According to HSE06@PBE, HgAs2O6 [P-31m] has a computed band-gap energy of 2.17 eV.

According to DFT (PBEsol), a lead atom occupying an antimony lattice site (PbSb) (site 2 of 2) in a sheet of ordered BiSbSe0.5S0.5Te2 (on 1 of 4 sublattice sites) (remark: doubtful) has a total spin moment per cell of 0.000 Bohr magnetons and a maximum atom-resolved spin moment of 0.000 Bohr magnetons.

According to PBE+D3(BJ), a neutral iron monovacancy (VFe) in FeS4Ta [P-6m2] (24 atoms/cell) has an average displacement of first-nearest-neighbor atoms away from the defect site of -0.217 Å and a largest displacement of a host atom of 0.318 Å.

According to PBE+D3(BJ), Se [P3121] has a cell parameter a of 4.066 Å and a c of 5.131 Å. As measured, Se (P3121) has a = 4.36 Å (hexagonal, 298 K).

At the revTPSS level, a neutral molybdenum monovacancy (VMo) in a sheet of BrMoTe4 (supercell size: 36 atoms, reference: pure elements) (remark: doubtful: it includes the strain energy of another functional's geometry) shows an energy of formation of 2.45 eV.

According to DFT-LDA, the (001) surface of Mg2Zn [C2/m] (14.2-Å-thick slab) has a computed band-gap energy of 0.00 eV.

At the DFT-LDA level, neutral hydrogen at an interstitial site (H_i) in C15 V2Zr [Fd-3m] (24 atoms/cell) (remark: doubtful) shows a density of electronic states g(E) within roughly 0.4 eV on either side of the Fermi level of 1.627 states/eV per atom.

According to DFT (PBEsol), the (100) surface of In5As4Sb [I-4m2] (4.4 Å film) has a computed direct band gap of 1.096 eV.